Computed values

According to HISS, a near-interface Si dangling bond backed by three C, SiO$_{2}$ on 4H-SiC(1$\bar{1}$00) (0.3 Å into the 4H-SiC from interface 2, total charge 0, reaction: Si• + H2 → Si-H + H) (remark: one path at one site in one model; the same calculation in HSE06 missed its lab check) has an energy of the initial state relative to the neutral dangling bond alone and H2 in the gas of 0.15 eV, an energy of the transition state relative to the neutral dangling bond alone and H2 in the gas of 0.84 eV and a reaction energy from separated reactants to separated products of 0.66 eV.

At the HISS level, a Si dangling bond (backed by three Si, a centre of the Pb family) near the interface of SiO$_{2}$ on Si$_{0.75}$Ge$_{0.25}$(110) strained to the silicon lattice (0.7 Å into the Si0.75Ge0.25 from interface 2, total charge 0, reaction: Si• + H2 → Si-H + H) (remark: one path at one site in one model; the released atom ends up bonded, not free; the same calculation in HSE06 missed its lab check) shows an energy of the initial state relative to the neutral dangling bond alone and H2 in the gas of 0.46 eV, an energy of the transition state relative to the neutral dangling bond alone and H2 in the gas of 1.55 eV, an energy of the final state relative to the neutral dangling bond alone and H2 in the gas of 0.99 eV and a reaction energy from separated reactants to separated products of 1.10 eV.

According to RPBE, Si dangling bond (two Si and one O back bonds) near the interface of HfO$_{2}$ on Si(001) with a SiO$_{2}$ interlayer (0.5 Å into the Si from interface 4, the lower (001) face of Si against SiO2, total charge 0, reaction: Si• + H2 → Si-H + H) (remark: one path at one site in one model; the released atom ends up bonded, not free; the same calculation in HSE06 missed its lab check) has an energy of the initial state relative to the neutral dangling bond alone and H2 in the gas of 0.07 eV, an energy of the transition state relative to the neutral dangling bond alone and H2 in the gas of 1.14 eV and a reaction energy from separated reactants to separated products of 1.09 eV.

According to r2SCAN+rVV10, a Si dangling bond (backed by three O) near the interface of SiO2 on Si(001) under 1.5% biaxial tension (3.6 Å into the amorphous SiO2 from interface 2, total charge 0, reaction: Si• + H2 → Si-H + H) (remark: one path at one site in one model; the same calculation in HSE06 missed its lab check) has an energy of the initial state relative to the neutral dangling bond alone and H2 in the gas of -0.10 eV, an energy of the transition state relative to the neutral dangling bond alone and H2 in the gas of 0.38 eV, an energy of the final state relative to the neutral dangling bond alone and H2 in the gas of 0.30 eV and a reaction energy from separated reactants to separated products of 0.43 eV.

At the HISS level, Si DB with Si_2O backbonding near the Al$_{2}$O$_{3}$/Si(001) interface (0.6 Å into the Si from interface 2, the lower (001) face of Si against Al2O3, total charge 0, reaction: Si• + H2 → Si-H + H) (remark: one path at one site in one model; the released atom ends up bonded, not free; the same calculation in HSE06 missed its lab check) shows an energy of the initial state relative to the neutral dangling bond alone and H2 in the gas of 0.09 eV, an energy of the transition state relative to the neutral dangling bond alone and H2 in the gas of 1.05 eV and a reaction energy from separated reactants to separated products of 0.95 eV.

According to DFT (r2SCAN), a near-interface N dangling bond with three Ga back bonds for Si$_{3}$N$_{4}$ on polar-oriented Al$_{0.25}$Ga$_{0.75}$N (0.9 Å into the Al0.25Ga0.75N from interface 2, the N face, (000-1), of Al0.25Ga0.75N against Si3N4, total charge 0, reaction: N• + H2 → N-H + H) (remark: one path at one site in one model; the released atom ends up bonded, not free; the start is hardly a minimum; not checked against measurements) has an energy of the initial state relative to the neutral dangling bond alone and H2 in the gas of 0.79 eV.

According to r2SCAN+rVV10, an N dangling bond (backed by three Ga) near the interface of SiO2 on GaN(1-100) (0.8 Å into the GaN from interface 1, total charge 0, reaction: N• + H2 → N-H + H) (remark: one path at one site in one model; not checked against measurements) has an energy of the initial state relative to the neutral dangling bond alone and H2 in the gas of 0.07 eV, an energy of the transition state relative to the neutral dangling bond alone and H2 in the gas of 0.14 eV and a reaction energy from separated reactants to separated products of -0.30 eV.

According to DFT (r2SCAN), an N dangling bond (backed by three Ga) near the interface of SiO2 on the polar faces of Al0.25Ga0.75N (0.9 Å into the Al0.25Ga0.75N from interface 2, the N face, (000-1), of Al0.25Ga0.75N against SiO2, total charge 0, reaction: N• + H2 → N-H + H) (remark: one path at one site in one model; not checked against measurements) has an energy of the initial state relative to the neutral dangling bond alone and H2 in the gas of -0.04 eV, an energy of the final state relative to the neutral dangling bond alone and H2 in the gas of -0.35 eV and a reaction energy from separated reactants to separated products of -0.23 eV.

At the DFT (r2SCAN) level, Si DB with Si_2O backbonding near the HfO$_{2}$/Si(001) interface (0.4 Å into the Si from interface 1, the upper (001) face of Si against HfO2, total charge 0, reaction: Si• + H2 → Si-H + H) (remark: one path at one site in one model; the released atom ends up bonded, not free; the same calculation in HSE06 missed its lab check) shows an energy of the initial state relative to the neutral dangling bond alone and H2 in the gas of 0.18 eV, an energy of the transition state relative to the neutral dangling bond alone and H2 in the gas of 0.89 eV and a reaction energy from separated reactants to separated products of 1.04 eV.

According to HISS, a threefold-coordinated Ga atom with one dangling bond and three N neighbours, near the interface between Si$_{3}$N$_{4}$ and GaN(1$\bar{1}$00) (0.7 Å into the GaN from interface 1, total charge 0, reaction: Ga• + H2 → Ga-H + H) (remark: one path at one site in one model; not checked against measurements) has an energy of the initial state relative to the neutral dangling bond alone and H2 in the gas of 0.51 eV and a reaction energy from separated reactants to separated products of 1.37 eV.